DFT results

DFT (PBEsol) predicts that monoclinic (P21/c) HfO2 with Y on 6.25% of the cation sites and P on 6.25% of the cation sites (stress-free, one quasi-random Hf28Y2P2O64 cell) (remark: not checked against measurements) has an energy relative to the polar orthorhombic Pca2_1 phase of -59.9 meV per formula unit.
r2SCAN+rVV10 gives monoclinic (P21/c) Hf0.5Zr0.5O2 with K on 6.25% of the cation sites and compensating vacancies on 4.69% of the O sites (stress-free, one quasi-random Hf15Zr15K2O61 cell) (remark: not checked against measurements; a more distorted form of the stress-free polar phase is lower) an energy relative to the polar orthorhombic Pca2_1 phase of -26.2 meV per formula unit.
r2SCAN meta-GGA gives ZrO₂ + 6.25 at.% Ba + 12.5 at.% Nb (cation basis), orthorhombic Pbca, antipolar (zero stress, one Zr₂₆Nb₄Ba₂O₆₄ special quasirandom structure (SQS)) (remark: not checked against measurements) an energy relative to the polar orthorhombic Pca2_1 phase of -11.9 meV per formula unit.
r2SCAN+rVV10 predicts that tetragonal (P42/nmc) HfO2 with Sr on 6.25% of the cation sites and compensating vacancies on 3.12% of the O sites, with the dopants filling adjacent cation planes in turn, normal to the polar phase's c axis (stress-free, Hf30Sr2O62 cell) (remark: this method missed its lab check; the tetragonal cell is distorted, and is tetragonal only on average) has an energy relative to the polar orthorhombic Pca2_1 phase of 10.1 meV per formula unit.
HSE06 on r2SCAN+rVV10 geometries gives Ca-doped monoclinic Hf₀.₂₅Zr₀.₇₅O₂ (P21/c) with Ca on 3.12% of cation sites and charge-compensating vacancies on 1.56% of O sites (zero stress, one Zr₂₄Hf₇CaO₆₃ special quasirandom structure (SQS)) (remark: not checked against measurements) an energy relative to the polar orthorhombic Pca2_1 phase of -59.3 meV per formula unit.
r2SCAN+rVV10 gives antipolar orthorhombic (Pbca) Hf0.5Zr0.5O2 with Tb on 18.8% of the cation sites and compensating vacancies on 4.69% of the O sites (stress-free, one quasi-random Hf13Zr13Tb6O61 cell) (remark: not checked against measurements; the polar phase is strongly distorted; a more distorted form of the stress-free polar phase is lower; the antipolar phase is strongly distorted; a more distorted form of the stress-free antipolar phase is lower) an energy relative to the polar orthorhombic Pca2_1 phase of -18.2 meV per formula unit.
DFT-LDA gives HfO₂ + 12.5 at.% Sc + 6.25 at.% W (cation basis), orthorhombic Pbca, antipolar (zero stress, one Hf₂₆Sc₄W₂O₆₄ special quasirandom structure (SQS)) (remark: not checked against measurements) an energy relative to the polar orthorhombic Pca2_1 phase of -13.9 meV per formula unit.
r2SCAN meta-GGA gives antipolar orthorhombic (Pbca) Hf0.75Zr0.25O2 with Ba on 3.12% of the cation sites and compensating vacancies on 1.56% of the O sites (stress-free, one quasi-random Hf23Zr8BaO63 cell) (remark: not checked against measurements) an energy relative to the polar orthorhombic Pca2_1 phase of -17.5 meV per formula unit.
r2SCAN+rVV10 predicts that Tm-doped monoclinic ZrO₂ (P21/c) with Tm on 6.25% of cation sites and charge-compensating vacancies on 1.56% of O sites (zero stress, one Zr₃₀Tm₂O₆₃ special quasirandom structure (SQS)) (remark: not checked against measurements) has an energy relative to the polar orthorhombic Pca2_1 phase of -27.4 meV per formula unit.
DFT (PBEsol) gives monoclinic (P21/c) HfO2 with Ca on 6.25% of the cation sites and W on 6.25% of the cation sites (stress-free, one quasi-random Hf28Ca2W2O64 cell) (remark: not checked against measurements) an energy relative to the polar orthorhombic Pca2_1 phase of -49.0 meV per formula unit.
r2SCAN+rVV10 predicts that antipolar Pbca Hf₀.₅Zr₀.₅O₂ co-doped with 6.25% Al on the cation sublattice and 3.12% F on the anion sublattice (zero stress, one Hf₁₅Zr₁₅Al₂O₆₂F₂ special quasirandom structure (SQS)) (remark: not checked against measurements) has an energy relative to the polar orthorhombic Pca2_1 phase of -0.9 meV per formula unit.
HSE06 on r2SCAN+rVV10 geometries gives antipolar Pbca HfO₂ co-doped with 3.12% Sc on the cation sublattice and 1.56% H on the anion sublattice (zero stress, one Hf₃₁ScO₆₃H special quasirandom structure (SQS)) (remark: not checked against measurements) an energy relative to the polar orthorhombic Pca2_1 phase of -11.9 meV per formula unit.